DFT results

r2SCAN+rVV10 run on Bi2TeSe2 (R3m), (11-20) surface finished: surface energy = 0.6 J/m2
r2SCAN meta-GGA run on Zr7Ba2O16 (R-3), (11-26) slab finished: surface energy = 1.1 J/m2
r2SCAN meta-GGA run on CuBa2O2I (P21/m), (001) slab finished: surface energy = 0.3 J/m2
r2SCAN meta-GGA run on HfSc (P-6m2), (0001) slab finished: surface energy = 1.7 J/m2
r2SCAN meta-GGA run on Al5Sb3Te3 (Cm), (22-1) surface finished: surface energy = 0.6 J/m2
r2SCAN+rVV10 run on BeAg2SiS4 (Pc), (011) slab finished: surface energy = 0.5 J/m2
r2SCAN+rVV10 run on C2F6 (C2/m), (100) slab finished: surface energy = 0.1 J/m2
r2SCAN meta-GGA run on Rh2O3(II)-type Al2O3, (100) slab finished: surface energy = 1.6 J/m2 [expt.: Al2O3 (phase not stated): mean surface energy = 0.905 J/m² (face)]
r2SCAN meta-GGA run on Ti5GeSi2 (Cmcm), (001) slab finished: surface energy = 2.0 J/m2
r2SCAN meta-GGA run on Th4CN3 (I4/mmm), (100) slab finished: surface energy = 1.1 J/m2
r2SCAN meta-GGA run on TiMg2O4 (C2/m), (31-2) slab finished: surface energy = 1.0 J/m2
r2SCAN meta-GGA run on ThK4O4 (P-1), (011) slab finished: surface energy = 0.2 J/m2
r2SCAN+rVV10 run on Sc4SbTe3 (P63/mmc), (20-21) slab finished: surface energy = 0.9 J/m2
r2SCAN+rVV10 run on Al2BiSe4 (P4/nnc), (211) slab finished: surface energy = 0.5 J/m2
r2SCAN meta-GGA run on wolframite-type ScTaO4 (P2/c), (010) surface finished: surface energy = 1.1 J/m2
r2SCAN+rVV10 run on CdCu2SiTe2Se2 (Fmm2), (100) slab finished: surface energy = 0.6 J/m2